Simulation summary

Task: estimate the r²SCAN result for an O atom (bonded to 1 In and 2 Ga; 3.27 Å from the defect) at interstitial H (charge -1; as a hydroxyl; nearest metals Ga at 2.6 Å, Zn at 2.6 Å, Zn at 2.7 Å, In at 3.0 Å and Ga at 3.2 Å) in InGaZnO4 (amorphous) (remark: not checked against measurements; a learned potential made the glass; it may ionize in a larger cell; metals trap two of the electrons, and in HSE06 such forms are almost never as stable as charge +1; includes a lasting rearrangement of the glass; without the cell's charged background, about 0.2 eV higher per unit of positive charge; with the core hole its sign may differ).
Answer: initial-state O 1s binding-energy shift (relative to its element's mean in the defect-free film) -0.06 eV and initial-state O 1s binding-energy shift (relative to the same atom without the defect) -0.16 eV